Simulation summary

Formula; Space group; System; Functional; Average volume per atom [Å3/atom]
Co2PCl; P3m1; -; PET-OMat-S (machine-learned potential); 15.0
FeB-type TiSi; Pnma; -2.25% biaxial strain in the (001) plane; PET-OMat-S (machine-learned potential); 14.5